First-principles data

When the O atom (of those within 4 Å) whose 1s level changes most at an O vacancy (charge 0) in amorphous In-Zn oxide (In:Zn = 1:2) is calculated with DFT (r2SCAN) (remark: such values missed their lab check; a learned potential made the glass; some sites may ionize in a larger cell; some sites aren't minima in HSE06; some sites include a lasting rearrangement of the glass), the size of the quadrupole coupling C_Q of ¹⁷O (mean over 26 sites) is 2.89 MHz, the size of the quadrupole coupling C_Q of ¹⁷O (lowest of 26 sites) is 1.22 MHz, the size of the quadrupole coupling C_Q of ¹⁷O (highest of 26 sites) is 5.66 MHz, the scatter (1σ) of the size of the quadrupole coupling C_Q of ¹⁷O (over 26 sites) is 1.26 MHz, the size of the quadrupole coupling C_Q of ¹⁷O (mean over the 8 sites where it's bonded to 2 In and 2 Zn) is 2.61 MHz and the size of the quadrupole coupling C_Q of ¹⁷O (mean over the 3 sites where it's bonded to 1 In and 2 Zn) is 4.41 MHz.
When a hydroxyl's O at interstitial H (charge -1; with two electrons trapped on metals) in a-InGaZnO (In:Ga:Zn = 2:1:3) is calculated with HSE06 on r²SCAN geometries (remark: such values missed their lab check; a learned potential made the glass; most sites may ionize in a larger cell; some sites aren't minima in HSE06; most sites include a lasting rearrangement of the glass; most sites are probably less stable than at charge +1), the size of the quadrupole coupling C_Q of ¹⁷O (mean over the 4 sites where it's bonded to 3 Zn) is 4.46 MHz.